Computed values

| crystal | space group | theory | net magnetization [μ_B/atom] |
|---|---|---|---|
| C4 Li1 O4 Tl1 | I-4, no. 82 | r²SCAN | 0.00 |
| Bi1 F6 Kr2 Sc1 | Fm-3m, no. 225 | r²SCAN | 0.00 |
| F1 In1 O1 | Fddd, no. 70 | r²SCAN | 0.00 |
| C2 Cs1 In1 O6 | R-3, no. 148 | HSE | 0.00 |